Computed values

* TaN(100) (cubic, clean, distorted), Sn atom (in ClSn; bonded to Cl, and to Ta of the surface) of reacted SnCl4 (split into Cl2Sn (on Ta) and 2 × Cl (on Ta)), areal coverage of 0.65 per square nanometer: r2SCAN+rVV10 (remark: the thin slab distorts; the surface is metastable, as it has a lower form; other products may be lower) bond distance R(Sn–Cl) 2.79 Å, distance from adsorbate Sn to the bonded surface Ta atom 2.91 Å, vertical distance above the highest heavy atom of the adsorbate-free surface 2.3 Å